Computed values

| Crystal | Case | Method | Remark | Result |
|---|---|---|---|---|
| pristine W(110) | reaction CHO2* → CHO* + O* at a full inhibitor layer of HCOOH (bound by HCOOH → CHO2* + ½ H2; 7.4 per nm²), slab cell with a surface area of 1.48 nm² | r2SCAN+rVV10 | - | dTS(C–O) of the bond cleaved in the reaction 1.98 Å; lower bound on the imaginary frequency of the transition state 268 cm-1 |
| amorphous Al2O3 with 7.2 OH per 100 Å² of surface | reaction EtI → I* + C2H5* (EtI = iodoethane), slab cell with a surface area of 1.11 nm² | r2SCAN+rVV10 | one patch of a glass that a learned potential made; other bonds change too; the slab has a lower form | C–O separation at the saddle point for the bond that forms 2.04 Å; I–Al separation at the saddle point for the bond that forms 4.70 Å; dTS(C–I) of the bond cleaved in the reaction 2.92 Å; lower bound on the imaginary frequency of the transition state 326 cm-1 |
| m-ZrO2(-111) hydroxylated with 4.5 bridging OH nm⁻² | reaction Mo(CO)6 → MoC6O6* (in which its C bonds to the surface's O), slab cell with a surface area of 1.33 nm² | r2SCAN+rVV10 | - | C–O separation at the saddle point for the bond that forms 1.91 Å; lower bound on the imaginary frequency of the transition state 278 cm-1 |
| hydroxylated wurtzite ZnO(0001), with 5.6 bridging OH per nm² | reaction O-ZnEt* + O3 → O-Zn(CH2CH2-OOOH)* (oxidant's insertion; following O-H* + ZnEt2 → O-ZnEt* + C2H6; the grafted Zn is bonded to one O and one OH of the surface), 1.08 nm² cell | r2SCAN+rVV10 | the polar slab has an unscreened field | R(C-O) in the transition-state geometry, new bond 3.88 Å; R(H-O) in the transition-state geometry, new bond 1.27 Å; TS bond length of the C–H bond that is cleaved 1.30 Å; lower bound on the TS imaginary frequency 778 cm-1 |
| amorphous TiO2 with 4.1 OH per 100 Å² of surface | reaction butanal → butanal* (bound by its C and its O), slab cell with a surface area of 1.46 nm² | r2SCAN+rVV10 | one patch of a glass that a learned potential made | C–O separation at the saddle point for the bond that forms 1.80 Å; O–Ti separation at the saddle point for the bond that forms 1.97 Å; lower bound on the imaginary frequency of the transition state 178 cm-1 |
| amorphous SiO2 with 4.1 OH per 100 Å² of surface | reaction benzaldehyde → C7H6O* (in which the surface's O-Si bond parts), slab cell with a surface area of 1.45 nm² | r2SCAN+rVV10 | one patch of a glass that a learned potential made; the slab has a lower form | C–O separation at the saddle point for the bond that forms 1.92 Å; O–Si separation at the saddle point for the bond that forms 1.93 Å; dTS(O–Si) of the bond cleaved in the reaction 1.83 Å; lower bound on the imaginary frequency of the transition state 239 cm-1 |
| amorphous HfO2 with 6.7 OH per 100 Å² of surface | reaction EtI → I* + C2H5* (EtI = iodoethane), slab cell with a surface area of 1.19 nm² | r2SCAN+rVV10 | one patch of a glass that a learned potential made | C–O separation at the saddle point for the bond that forms 2.12 Å; I–Hf separation at the saddle point for the bond that forms 3.19 Å; dTS(C–I) of the bond cleaved in the reaction 2.80 Å; lower bound on the imaginary frequency of the transition state 367 cm-1; ZPE correction to the transition-state energy, relative to the separated reactants -0.01 eV |